Computed values

| Compound | Symmetry | Case | Functional | Remark | Result |
|---|---|---|---|---|---|
| F6GaK2Li | Fm-3m, cubic | gallium self-interstitial, optimal growth conditions for forming the defect | r2SCAN with HSE06 band edges | further charges may be stable | defect formation energy E^f for a mid-gap Fermi level 1.53 eV |
| Al4CrFe | P4/mmm, tetragonal | - | r2SCAN+SOC | - | m_orb(Cr) for M ∥ c 0.003 Bohr magnetons; m_orb(Fe) for M ∥ c 0.026 Bohr magnetons; Cr orbital moment for magnetization along the a axis 0.005 Bohr magnetons; Fe orbital moment for magnetization along the a axis 0.025 Bohr magnetons |
| P21212 Pd7Se4(010) on I41/amd TiO2(101) | - | - | r2SCAN+rVV10 | - | interface dipole -0.06 eV |
| Ti4Co3Cu | Pmmm | - | r2SCAN+SOC | - | m_orb(Cu) for M ∥ c 0.005 Bohr magnetons |
| Cu2SSe3SnZn | Cm, monoclinic | - | r2SCAN | - | root-mean-square displacement of tin atoms along a at 298 K 0.097 Å; rms vibrational amplitude of Sn in the b direction at 298 K 0.096 Å; rms displacement of Sn along c at 298 K 0.096 Å; root-mean-square displacement of selenium atoms along a at 298 K 0.103 Å; rms vibrational amplitude of Se in the b direction at 298 K 0.099 Å; rms displacement of Se along c at 298 K 0.098 Å |
| Br8K2NpSn | P2/m, monoclinic | - | r2SCAN+rVV10 | - | V/N 37.0 Å³ per atom |
| Br6HgK2Pb | R3, rhombohedral | - | r2SCAN+rVV10 | - | EFG tensor eigenvalue V_zz for Hg 2.32 ×10²¹ V/m²; electric field gradient asymmetry η at the mercury nucleus 0.00; absolute value of the nuclear quadrupole coupling constant of mercury 21.7 MHz; highest Hg NQR frequency 10.9 MHz |
| CsTlHg2Se4 | I222 | - | r2SCAN+rVV10 | - | EFG tensor eigenvalue V_zz for Hg -65.5 ×10²¹ V/m²; electric field gradient asymmetry η at the mercury nucleus 0.03; absolute value of the nuclear quadrupole coupling constant of mercury 613 MHz; highest Hg NQR frequency 306 MHz |
| Y3IrGa3Sn2 | P-62m | 193Ir Mössbauer spectrum | r2SCAN | - | quadrupolar splitting for Ir 0.74 mm/s; EFG tensor eigenvalue V_zz for Ir 4.80 ×10²¹ V/m²; electric field gradient asymmetry η at the iridium nucleus 0.00 |
| Ga2SiS | I-42d | Si vacancy, in the growth that favours it most | r2SCAN with HSE06 band edges | further charges may be stable | ΔE_f(q = -3) with the Fermi energy at the VBM 6.11 eV; ΔE_f(q = -4) with the Fermi energy at the VBM 8.11 eV |
| ordered Sr0.5Ca0.5N | C2/m, monoclinic | at 300 kelvin | r2SCAN | - | anharmonic phonon line width in % of frequency (heat-capacity-weighted average) 2.0 |
| As4Hf2Ni2Pt2Zr | Pm, monoclinic | - | r2SCAN | - | 15 component of the elastic stiffness tensor in Voigt notation -5.0 GPa; 25 component of the elastic stiffness tensor in Voigt notation -8.5 GPa |